{"formula": "aluminum nitride", "case": "point defect Gd(Al), neutral, averaged over directions", "xc": "HSE06 (partly with r²SCAN force constants) + T-matrix and Boltzmann transport", "remark": "the same calculation in r2SCAN missed its lab check", "defect concentration giving ΔκL/κL,0 = −10% at 300 K [per cm³]": 1.4e+18, "defect concentration giving ΔκL/κL,0 = −50% at 300 K [per cm³]": 3.8e+19}
{"formula": "zinc-blende boron phosphide", "case": "point defect Be(B), charge -1, no free-carrier scattering", "xc": "HSE06 (partly with r²SCAN force constants) + T-matrix and Boltzmann transport", "remark": "the same calculation in r2SCAN missed its lab check on dopants that give free carriers", "defect concentration giving ΔκL/κL,0 = −10% at 300 K [per cm³]": 2e+19, "defect concentration giving ΔκL/κL,0 = −50% at 300 K [per cm³]": 3.2e+20}
{"formula": "carbon", "sg": "Fd-3m", "case": "point defect Co(C), charge +1, no free-carrier scattering", "xc": "HSE06 (partly with r²SCAN force constants) + T-matrix and Boltzmann transport", "remark": "the same calculation in r2SCAN missed its lab check on dopants that give free carriers; from a small supercell, whose images affect the defect strongly", "defect concentration giving ΔκL/κL,0 = −10% at 300 K [per cm³]": 1.6e+18, "defect concentration giving ΔκL/κL,0 = −50% at 300 K [per cm³]": 2.5e+19}
{"formula": "4H-silicon carbide", "case": "point defect Pb(C), 4H polytype, hexagonal (h) C site, neutral, averaged over directions", "xc": "HSE06 (partly with r²SCAN force constants) + T-matrix and Boltzmann transport", "remark": "the same calculation in r2SCAN missed its lab check; from a small supercell, whose images affect the defect strongly", "defect concentration giving ΔκL/κL,0 = −10% at 300 K [per cm³]": 1.4e+18, "defect concentration giving ΔκL/κL,0 = −50% at 300 K [per cm³]": 2.5e+19}
{"formula": "rutile tin dioxide", "sg": "P42/mnm", "case": "point defect Pt(Sn), neutral, averaged over directions", "xc": "PBEsol (partly with r²SCAN force constants) + T-matrix and Boltzmann transport", "remark": "the same calculation in r2SCAN missed its lab check", "defect concentration giving ΔκL/κL,0 = −10% at 300 K [per cm³]": 8.5e+19}
{"formula": "gallium phosphide", "case": "point defect Zn(i), charge +2, no free-carrier scattering", "xc": "HSE06 (partly with r²SCAN force constants) + T-matrix and Boltzmann transport", "remark": "the same calculation in r2SCAN missed its lab check on dopants that give free carriers; the defect's scattering is probably a little low", "defect concentration giving ΔκL/κL,0 = −10% at 300 K [per cm³]": 2.3e+18, "defect concentration giving ΔκL/κL,0 = −50% at 300 K [per cm³]": 4e+19}
{"formula": "indium phosphide", "case": "point defect Al(i), charge +3, no free-carrier scattering", "xc": "PBEsol (partly with r²SCAN force constants) + T-matrix and Boltzmann transport", "remark": "the same calculation in r2SCAN missed its lab check on dopants that give free carriers; the defect's scattering is probably a little low", "defect concentration giving ΔκL/κL,0 = −10% at 300 K [per cm³]": 2.5e+18, "defect concentration giving ΔκL/κL,0 = −50% at 300 K [per cm³]": 4.4e+19}
{"formula": "zinc oxide", "case": "O vacancy, neutral, averaged over directions", "xc": "r²SCAN + T-matrix and Boltzmann transport", "remark": "this method missed its lab check; a lower structure may have been missed; this charge state may not be the stable one", "defect concentration giving ΔκL/κL,0 = −10% at 300 K [per cm³]": 1.9e+19, "defect concentration giving ΔκL/κL,0 = −50% at 300 K [per cm³]": 3.1e+20}